Simulation summary

GW (G₀W₀@r²SCAN) run on Sr4BaO5 (#12) finished: calculated band gap = 5.12 eV
r²SCAN+rVV10 run on MnCsSe2 (#15) finished: mean Bader charge (Cs) = 0.80 e, mean Bader charge (Mn) = 1.04 e, mean Bader charge (Se) = -0.92 e
r2SCAN run on TaYC2 (#62) finished: colour CIELAB (L*) = 72, colour CIELAB (a*) = -1, colour CIELAB (b*) = 5, colour CIELAB (C*) = 5
r2SCAN run on Ir3HoB2 (#191) finished: wavelength (dip in reflectance) = 690 nm, reflectance (dip in reflectance) = 51 %
r2SCAN run on IrBiCa2O6 (#14) finished: sizes of spin moments (with spin-orbit coupling, Ir) = 0.64 μB
r2SCAN run on CaIn7 (Fm-3m) finished: electrons per atom (filled shells, In 5s) = 1.3, band centre from the Fermi level (filled shells, In 5s) = -4.69 eV, electrons per atom (filled shells, In 5p) = 1.9, band centre from the Fermi level (filled shells, In 5p) = -3.21 eV
r2SCAN run on Zn2Pd3Ca (#191) finished: plasma frequency = 5.44 eV, rms Fermi velocity = 8.43 ×10⁵ m/s, resistivity times mean free path = 14.9 ×10⁻¹⁶ Ω m², lowest plasma frequency = 3.72 eV, highest plasma frequency = 7.82 eV, resistivity times mean free path along best axis = 8.13 ×10⁻¹⁶ Ω m²
r²SCAN+rVV10 run on VCr2K3Te6 (#12) finished: sizes of spin moments (with spin-orbit coupling, Cr) = 3.26 μB, sizes of spin moments (with spin-orbit coupling, V) = 2.26 μB, sizes of spin moments (with spin-orbit coupling, Te) = 0.15 μB, net spin moment (with spin-orbit coupling) = 8.17 μB per formula unit